First-principles data

DFT-PBEsol predicts that tetragonal Ga$_2$BiSb [P$\bar{4}$m2] has an excess enthalpy over a mechanical mixture of F$\bar{4}$3m GaSb and F$\bar{4}$3m GaBi of 7.002 meV per atom.
DFT (LDA) predicts that cubic Ga$_4$Bi$_3$Sb [P$\bar{4}$3m] (remark: doubtful: it includes the strain energy of another functional's geometry) has an excess enthalpy over a mechanical mixture of F$\bar{4}$3m GaSb and F$\bar{4}$3m GaBi of 4.080 meV per atom.